First-principles data

| Compound | Symmetry | Case | Theory | Electron mass in HSE06, in the lightest direction [mₑ] | Electron mass in HSE06, in the heaviest direction [mₑ] | Assured density-of-states mass of the electrons in HSE06 [mₑ] | Complexity factor of the electrons in HSE06 | Assured complexity factor of the electrons in HSE06 | Least vertical distance from the electrons' band to the next, near its edge, in HSE06 [eV] |
|---|---|---|---|---|---|---|---|---|---|
| Zn3Mg4O7 | Cmmm | carriers: electrons | HSE06 | 0.29 | 0.31 | 0.29 | 1 | 1 | 1.23 |
| PoTeO4 | P21/c | carriers: electrons | HSE06 | 0.63 | 4.50 | 1.76 | 2.5 | 2.2 | 0.01 |